First-principles data

We ran PBE on PtNi6 (R-3m) (spins ferromagnetic) and found that its net spin moment is 0.6 μB/atom.
We ran PBE on TaNbO5 (Pm) (uniaxial strain ε = -1.5% along [001]) and found that its V/N is 14 A^3/atom.
We ran PW91 on Ba2ZrPbO6 (P4/mmm) and found that its conduction-band effective mass is 0.19 m_0.
When rutile chromium dioxide (+1.5% [001] uniaxial strain, lateral dimensions fixed) is calculated with PBEsol, the near-Fermi-level density of states (DOS, window half-width ≈ 0.2 eV) is 0.246 states/eV per atom, the spin polarization near the Fermi level is 100 %, the maximum atom-resolved spin moment is 1.732 μ_B, the strain energy is 2.997 meV atom⁻¹ and the applied uniaxial stress (σ > 0 for tension) is 7.180 GPa.